We ran r2SCAN+rVV10 on Y2Br3 (C2/m) and found that its density is 4.70 g/cm^3 and its cohesive energy (E_coh) is 4.39 eV per atom.
We ran r2SCAN+rVV10 on CsRbCr2Cl6 (Cc) and found that its density is 3.36 g/cm^3, its energy relative to the most stable decomposition products is 11 meV per atom and its cohesive energy (E_coh) is 3.56 eV per atom.
We ran r²SCAN on Ca2Pb (Pnma) and found that its density is 4.88 g/cm^3, its energy relative to the most stable decomposition products is -88 meV per atom and its cohesive energy (E_coh) is 3.05 eV per atom.
We ran r2SCAN+U on VMn2LiO6 (No. 146) and found that its density is 4.65 g/cm^3 and its energy relative to the most stable decomposition products is 78 meV per atom.
We ran GGA-PBE on AlLiK2Sb2 (No. 72) and found that its density is 3.21 g/cm^3, its energy relative to the most stable decomposition products is -68 meV per atom and its cohesive energy (E_coh) is 2.56 eV per atom.
When TaCrMn2O6 (No. 146) is calculated with r²SCAN, the density is 6.72 g/cm^3, the energy relative to the most stable decomposition products is 44 meV per atom and the cohesive energy (E_coh) is 5.96 eV per atom.
We ran r²SCAN on SnPt5Th (No. 166) and found that its density is 16.93 g/cm^3, its energy relative to the most stable decomposition products is 43 meV per atom, its cohesive energy (E_coh) is 6.21 eV per atom and its density of states at the Fermi level is 0.37 per eV per atom.
When SnPt5Ca (No. 166) is calculated with r²SCAN, the density is 14.69 g/cm^3, the energy relative to the most stable decomposition products is 86 meV per atom, the cohesive energy (E_coh) is 5.40 eV per atom and the density of states at the Fermi level is 0.78 per eV per atom.
We ran r2SCAN+U on CoOF (P42/m) and found that its density is 5.02 g/cm^3.
We ran r2SCAN+U on Fe2Zn3O6 (No. 160) and found that its density is 5.40 g/cm^3 and its energy relative to the most stable decomposition products is 56 meV per atom.
When Sc3Pt2AuIn3 (P-62m) is calculated with r²SCAN, the density is 10.04 g/cm^3, the energy relative to the most stable decomposition products is -2 meV per atom, the cohesive energy (E_coh) is 4.72 eV per atom and the density of states at the Fermi level is 0.39 per eV per atom.
We ran r²SCAN on FeMgO3 (No. 146) and found that its density is 4.36 g/cm^3, its energy relative to the most stable decomposition products is 28 meV per atom and its cohesive energy (E_coh) is 5.01 eV per atom.
We ran GGA-PBE on SnPdRhGd (No. 216) and found that its density is 10.39 g/cm^3, its energy relative to the most stable decomposition products is 48 meV per atom, its cohesive energy (E_coh) is 4.82 eV per atom and its density of states at the Fermi level is 0.68 per eV per atom.
We ran GGA-PBE on BeB5P3 (P-42m) and found that its density is 2.87 g/cm^3, its cohesive energy (E_coh) is 5.12 eV per atom and its density of states at the Fermi level is 0.02 per eV per atom.
When Zn3PtS4 (Pm-3m) is calculated with r²SCAN, the density is 6.73 g/cm^3, the energy relative to the most stable decomposition products is 337 meV per atom, the cohesive energy (E_coh) is 3.27 eV per atom and the density of states at the Fermi level is 0.14 per eV per atom.
When Be3BaO4 (No. 190) is calculated with r²SCAN, the density is 4.38 g/cm^3 and the cohesive energy (E_coh) is 6.03 eV per atom.